DFT results

Task: estimate the r2SCAN on HSE06 geometries result for the B(Si)–Ni(i) center in elemental silicon (charge 0, spin 1/2, about Cs symmetry, nucleus: Si with 4 Si at 2.35 to 2.38 Å, 4.4 Å from the atom with the most spin, mean of 2 alike) (remark: another electronic state than HSE06's).
Answer: net spin on the atom (in its Voronoi cell) 0.003 electrons

Task: estimate the DD-PBE0 on HSE06 geometries result for the point defect Be(C) in 4H-carborundum (P6_3mc, no. 186) (4H polytype, charge +1, spin 3/2, on the quasi-cubic site of C, about C3v symmetry, nucleus: Si with 4 C at 1.87 to 1.89 Å, 4.79 Å from the atom with the most spin, mean of 6 alike) (remark: this charge is never the stable one).
Answer: net spin on the atom (in its Voronoi cell) 0.014 electrons

Task: estimate the HSE06 result for Au on Sn's site in rutile SnO2 (P42/mnm) (charge 0, spin 1/2, about C2h symmetry, nucleus: Sn with 6 O at 2.01 to 2.07 Å, 3.22 Å from the atom with the most spin, mean of 2 alike).
Answer: net spin on the atom (in its Voronoi cell) 0.001 electrons, net s spin on the atom (in its PAW sphere) -0.003 electrons, net p spin on the atom (in its PAW sphere) 0.002 electrons and net d spin on the atom (in its PAW sphere) 0.001 electrons

Q: What does DD-PBE0 on HSE06 geometries give for the In(Hf)–Nb(Hf) center in monoclinic hafnium dioxide (charge +1, spin 1/2, about C1 symmetry, nucleus: Hf with 7 O at 2.04 to 2.20 Å, 2.14 Å from the atom with the most spin)?
A: The net spin on the atom (in its Voronoi cell) is -0.014 electrons.

Task: estimate the HSE06 result for F on N's site next to P on N's site in wurtzite GaN (P63mc) (charge +1, spin 1/2, about C1 symmetry, nucleus: F with 3 Ga at 1.99 to 2.29 Å, part of the defect, 2.53 Å from the atom with the most spin) (remark: this charge is never the stable one).
Answer: net spin on the atom (in its Voronoi cell) 0.107 electrons, net s spin on the atom (in its PAW sphere) 0.011 electrons and net p spin on the atom (in its PAW sphere) 0.041 electrons

Task: estimate the PBEsol on HSE06 geometries result for the Al(Zr)–V(O) center in ordered Hf0.5Zr0.5O2 (Pc, no. 7) (polar orthorhombic phase, Hf and Zr in alternate (001) planes, charge 0, spin 1/2, on the O site with 2 Hf and 2 Zr at a mean 2.19 Å, about C1 symmetry, nucleus: Hf with 6 O at 2.03 to 2.25 Å, 3.44 Å from the atom with the most spin).
Answer: net spin on the atom (in its Voronoi cell) 0.126 electrons

Q: What does r2SCAN on HSE06 geometries give for the C(O)–K(i) center in low quartz (silicon dioxide) (charge 0, spin 1/2, about C1 symmetry, nucleus: C with 3 Si at 1.82 to 1.84 Å, part of the defect and with the most spin)?
A: The net spin on the atom (in its Voronoi cell) is 0.813 electrons.

Task: estimate the PBEsol on HSE06 geometries result for the point defect As(Ga) in gallium(III) phosphide (charge -1, spin 1/2, about C3v symmetry, nucleus: P with 4 Ga at 2.35 to 2.36 Å, 5.39 Å from the atom with the most spin, mean of 3 alike) (remark: a mean over unlike nuclei or directions).
Answer: net spin on the atom (in its Voronoi cell) 0.013 electrons

Q: What does PBEsol on HSE06 geometries give for the Ca(Al)–Hf(Al) center in α-aluminium oxide (charge +2, spin 1, about C1 symmetry, nucleus: Hf with 6 O at 2.00 to 2.08 Å, part of the defect, 5.36 Å from the atom with the most spin)?
A: The net spin on the atom (in its Voronoi cell) is 0.000 electrons.

Task: estimate the HSE06 result for the Ca(Y)–N(O) center in bixbyite yttrium(III) oxide (charge +2, spin 1, on the Y site with 6 O at a mean 2.28 Å, about C1 symmetry, nucleus: Y with 5 O at 2.16 to 2.31 Å and 1 N at 2.70 Å, 2.7 Å from the atom with the most spin).
Answer: net spin on the atom (in its Voronoi cell) 0.012 electrons, net s spin on the atom (in its PAW sphere) 0.001 electrons, net p spin on the atom (in its PAW sphere) 0.008 electrons, net d spin on the atom (in its PAW sphere) 0.005 electrons and net f spin on the atom (in its PAW sphere) 0.002 electrons

Task: estimate the DD-PBE0 on HSE06 geometries result for the As(Ga)–H(i) center in gallium(III) arsenide (charge 0, spin 1/2, about C3v symmetry, nucleus: Ga with 4 As at 2.45 Å, 6.08 Å from the atom with the most spin, mean of 3 alike) (remark: this charge is never the stable one).
Answer: net spin on the atom (in its Voronoi cell) 0.004 electrons

Task: estimate the DD-PBE0 on HSE06 geometries result for the Al(La)–N(O) center in hexagonal lanthanum(III) oxide (charge +2, spin 1/2, on the O site with 4 La at a mean 2.39 Å, about C1 symmetry, nucleus: La with 7 O at 2.39 to 2.75 Å, 5.42 Å from the atom with the most spin).
Answer: net spin on the atom (in its Voronoi cell) 0.001 electrons

Task: estimate the DD-PBE0 on HSE06 geometries result for the Y(Zr)–V(O) center in baddeleyite (zirconium oxide) (charge 0, spin 1/2, on the O site with 3 Zr at a mean 2.09 Å, about C1 symmetry, nucleus: Y with 6 O at 2.16 to 2.29 Å, part of the defect, 4.08 Å from the atom with the most spin).
Answer: net spin on the atom (in its Voronoi cell) 0.144 electrons

Task: estimate the PBEsol on HSE06 geometries result for the Sn(Ge)–H(i) center in germanium (at the measured lattice, charge 0, spin 1/2, about C3v symmetry, nucleus: Sn with 4 Ge at 2.60 to 2.84 Å, part of the defect and with the most spin) (remark: this charge is never the stable one; not a gapped ground state in this method; sensitive to the k-mesh).
Answer: net spin on the atom (in its Voronoi cell) 0.081 electrons

Q: What does HSE06 give for Bi on Si's site in β-Si3N4 (P63/m) (charge -2, spin 1/2, about Cs symmetry, nucleus: Si with 4 N at 1.67 to 1.78 Å, 3.46 Å from the atom with the most spin, mean of 2 alike)?
A: The net spin on the atom (in its Voronoi cell) is 0.006 electrons, the net p spin on the atom (in its PAW sphere) is 0.002 electrons and the net d spin on the atom (in its PAW sphere) is 0.001 electrons.